First-principles data

| Formula | Space group | System | Method | DOS within ~0.4 eV of EF [states/eV per atom] |
|---|---|---|---|---|
| Ti2In | I4/mmm | Zn replacing In, 1 of 9 replaced | HSEsol | 0.568 |